Calculated properties

Calculations on a surface Al atom (bonded to 8 Al, and to O of the adsorbate; level with the adsorbate-free surface's top heavy atom; one of 2 alike) beside the adsorbed product of the step OMe* → H2C=O* + H* (earlier: OMe is adsorbed alone) on bare Al(111) (coverage 0.91 per nm²) with r2SCAN on r2SCAN+rVV10 geometries (remark: the product may have lower forms) yield a Bader charge of Al (ground state) of 0.61 e and a Bader charge of Al (with the core hole, counting its charge) of -0.64 e.
With transition-state theory on rev-vdW-DF2//r2SCAN+rVV10, we obtain for the reaction BCl3 → BCl2* + Cl* (dissociative adsorption) on bare Pt(111) surface (1.07 nm² supercell) (remark: r2SCAN+rVV10 missed its lab check on barriers; its electronic state is in doubt) a log10 of the rate constant of crossing the barrier in s⁻¹ (from the adsorbed state, 100 °C) of 11.5, a log10 of the rate constant of crossing the barrier in s⁻¹ (from the adsorbed state, 200 °C) of 11.8, a log10 of the rate constant of crossing the barrier in s⁻¹ (from the adsorbed state, 300 °C) of 12.1 and a log10 of the rate constant of crossing the barrier in s⁻¹ (from the adsorbed state, 400 °C) of 12.2.